DFT results

Crystal & Symmetry & System & Theory & Remark & Result \\
\hline
LuGaO3 & R-3c & - & DFT (PBEsol) & - & calculated E$_{g}$ (direct) 3.791 eV \\
MoSi2-type Ti$_{2}$Pd & - & - & GAM & - & E$_{form}$ -0.33 eV atom⁻¹ \\
Rb$_{4}$Sr$_{4}$AsPBi$_{2}$ & I4mm, No. 107 & - & r2SCAN+SOC & - & E$_{form}$ -0.88 eV atom⁻¹ \\
BaRh$_{3}$B$_{2}$ & P6/mmm, No. 191 & +2% (0001) biaxial strain & optB88-vdW & - & DOS within ~0.2 eV of E$_{F}$ 0.296 states/eV per atom; strain energy E$_{s}$ 12.46 meV atom⁻¹; average in-plane normal stress (+ tensile, − compressive) 6.881 GPa \\
IrCu$_{3}$Ag$_{2}$ & P-3m1, No. 164 & - & hybrid DFT (HSE06) & - & compression modulus 141 GPa \\
NbTi$_{2}$RuN$_{4}$ & P3m1, No. 156 & constrained to the NbMo$_{2}$RuN$_{4}$ lattice & SOGGA & - & DOS within ~0.2 eV of E$_{F}$ 0.703 states/eV per atom \\
InNi2Sn & P4/mmm & - & DFT (r2SCAN) & - & DOS within ~0.2 eV of E$_{F}$ 0.320 states/eV per atom; mean magnitude of the group velocity on the Fermi surface 7.633 10⁵ m/s; Drude ħω_p (rms average over x, y and z) 6.079 eV; free-carrier plasma energy in the ab plane 5.944 eV; ħω_p,c 6.340 eV; direction-averaged ρλ 11.63 10⁻¹⁶ Ω m² \\
PbO & Pnma & -3% biaxial strain in the (100) plane & DFT-LDA & doubtful & strain energy E$_{s}$ 17.60 meV atom⁻¹; average in-plane normal stress (+ tensile, − compressive) -5.553 GPa \\
alpha-quartz GeO$_{2}$ & P3$_{1}$21, No. 152 & +1.5% (0001) biaxial strain & DFT (PBEsol) & - & strain energy E$_{s}$ 1.252 meV atom⁻¹; average in-plane normal stress (+ tensile, − compressive) 0.978 GPa \\
Li$_{3}$BrICl & Cc, No. 9 & -1.5% (100) biaxial strain & evGW@r2SCAN & - & calculated E$_{g}$ (direct) 7.559 eV \\
CaYCuAl & F-43m, No. 216 & - & DFT (PBEsol) & - & min. optical phonon freq. at Γ (imag. as negative) 74.08 cm⁻¹ \\
WCo$_{2}$Cu & I4/mmm, No. 139 & - & r2SCAN+rVV10 & - & DOS within ~0.2 eV of E$_{F}$ 0.514 states/eV per atom; mean magnitude of the group velocity on the Fermi surface 4.186 10⁵ m/s \\
Sn$_{2}$Pt$_{2}$S$_{7}$Te & Cm, No. 8 & shear strain of +5.4% between the [001] and [010] directions & HSEsol & - & calculated bandgap 1.04 eV \\
LuScZnIn & I4/mmm & +1.5% biaxial strain in the (110) plane & SG4 & - & DOS within ~0.2 eV of E$_{F}$ 0.722 states/eV per atom; strain energy E$_{s}$ 2.300 meV atom⁻¹; average in-plane normal stress (+ tensile, − compressive) 1.255 GPa \\
Ga4AlInAs2Sb4 & C2 & - & HISS & - & hole conductivity effective mass (directional harmonic mean) 0.135 m0; E$_{mix}$ (ref. Ga$_{2}$AlAsSb$_{2}$ and Ga$_{2}$InAsSb$_{2}$, both Imm2) -0.287 meV atom⁻¹ \\
Sr2GaSn & Amm2 & - & DFT (r2SCAN) & - & E$_{form}$ -0.68 eV atom⁻¹ \\
MgAu$_{2}$ZnAl & P3m1, No. 156 & - & SevenNet-0 (machine-learned potential) & - & stiffness matrix element C44 4.87 GPa; polycrystalline Poisson's ratio ν (Hill average) 0.429; longitudinal acoustic velocity (polycrystalline average) 3.346 km/s; v$_{t}$ (polycrystal) 1.176 km/s; Debye temperature Θ$_{D}$ from the average sound velocity 149.7 K \\
WRh & P4/mmm, No. 123 & - & r2SCAN+rVV10 & - & bulk resistivity × MFP, basal plane 7.422 10⁻¹⁶ Ω m²; ρλ along the c-axis 8.639 10⁻¹⁶ Ω m² \\
BaAg$_{5}$ & P6/mmm, No. 191 & - & OFR2 & - & DOS within ~0.2 eV of E$_{F}$ 0.503 states/eV per atom \\
In4HgSeTe2 & P2/m & at 1 GPa & DFT (r2SCAN) & - & V/N 27.7 A^3/atom \\
TiFe$_{2}$Co$_{2}$Au & Imm2, No. 44 & +1% (001) biaxial strain & DFT (r2SCAN) & doubtful & distance from iron to the furthest atom in its first coordination sphere 2.460 Å; strain perpendicular to the (001) plane -0.928 % \\
Ca2AgSi & Fm-3m & - & vdW-DF-cx & - & V/N 23.0 A^3/atom \\
WCuAl & Imma, No. 74 & - & DFT (PBEsol) & - & E$_{form}$ -0.10 eV atom⁻¹ \\
Ag$_{3}$SnF$_{7}$ & Cm, No. 8 & - & hybrid DFT (HSE06) & - & calculated E$_{g}$ (direct) 2.822 eV \\